Calculations on an MFM capacitor at V = 0 (film: Pca21 Hf0.5Zr0.5O2 (001), both electrodes: TiN (111) with N termination) (8 cation planes thick, ordered alloy, rock-salt TiN strained to fit the film, abrupt single-domain model, polarization counted from cubic fluorite, with 1 O added for each outermost cation at its top interface, polarized away from the top interface) with RPBE on r2SCAN+rVV10 geometries (remark: the same calculation in HSE06 missed its lab check; an electrode reconstructed; sensitive to spin) yield an electron Schottky barrier height with polarization pointing away from the interface of 3.45 eV, a φBn at the interface where P points from the film into the electrode of 4.01 eV, a hole barrier Φh at the interface with negative bound polarization charge of 0.73 eV and a hole Schottky barrier height with polarization pointing toward the interface of 0.16 eV.

Calculations on a short-circuited VN(111)/Al0.86Sc0.14N(0001)/VN(111) capacitor with a wurtzite film and N-terminated electrodes (8 cation planes thick, ordered alloy with zigzag chains of the rarer cation, rock-salt VN strained to fit the film, abrupt single-domain model) with PBEsol with a finer k-mesh on r2SCAN+rVV10 geometries (remark: the same calculation in HSE06 missed its lab check; an electrode reconstructed) yield an electron Schottky barrier height with polarization pointing away from the interface of 2.40 eV, a φBn at the interface where P points from the film into the electrode of 2.53 eV, a hole barrier Φh at the interface with negative bound polarization charge of 0.99 eV and a hole Schottky barrier height with polarization pointing toward the interface of 0.86 eV.